formula & space group & system & functional & remark & ¹⁷O isotropic hyperfine coupling constant [MHz] & anisotropic part b of the ¹⁷O hyperfine interaction (A∥ = a$_{iso}$ + 2b) [MHz] & electric quadrupole interaction constant eQV_zz/h of O-17 [MHz] & site spin magnetisation (Voronoi-cell integration) [electrons] \\
\hline
alpha-quartz SiO2 & P3221 & F on O's site next to a vacancy of Si, charge -2, spin 1/2, about C1 symmetry, nucleus: O with 1 Si at 1.58 Å, 2.29 Å from the atom with the most spin & DD-PBE0 on HSE06 geometries & HSE06, which gave the structure, may spread the hole too far & -127 & -40.3 & -4.84 & 0.250 \\